Simulation summary

tetragonal Pd₂Ni in I4/mmm / HSEsol / N(E) within ~0.2 eV of E_F: 0.306 states/eV per atom / spin polarization P close to the Fermi level: -36.70 % / max. atomic spin moment m_s: 1.317 μ_B
Mn2ZnO6 in P-31m, (10-11) surface, 11.9 Å film / DFT-HSE06 (remark: doubtful) / calculated E_gap: 0.27 eV
Mg2Cd3STe4 in Imm2, (100) surface, 4.5 Å film / DFT-PBEsol / electron affinity (EA): 3.33 eV
monoclinic In₂Se in C2/m, (0 0 1)-oriented surface, 12.2 Å slab / DFT-HSE06 / calculated minimum direct energy gap: 0.628 eV
rhombohedral Ti₇Sn₄ in R-3m, (10-11)-oriented surface, 4.8 Å slab / DFT-r2SCAN / calculated E_gap: 0.00 eV
Cr3Si-type Ta₃Pt / N12-SX / V/N: 17.5 Å³ per atom
RuIr in P-6m2 / DFT-r2SCAN / ΔH_f: -0.01 eV per atom
triclinic Cd₃Zn₃S₄Se₂ in P1, neutral Se antisite on the S site (site 1 of 2), 36-atom cell, μ_i = μ_i(pure element) / DFT-HSE06 (remark: doubtful: it includes the strain energy of another functional's geometry) / E_f: 0.17 eV
Rh7Co in Fm-3m, Fe substituting for Co, 1 in 4 / DFT-HSE06 (remark: not the ground state) / substitution energy E_sub: -0.47 eV
rhombohedral MgCd₂Zn₂Se₅ in R3m, (11-20)-oriented surface, 4.1 Å slab / BLYP / electron affinity (EA): 3.21 eV
Co3Pt4Ni in I4/mmm / EV93 / magnetic moment: 1.02 μB/atom
Cu2ZnSiSe4 in Fmm2 / PET-OMAD-S+D3(BJ) (machine-learned potential) / V/N: 20.1 Å³ per atom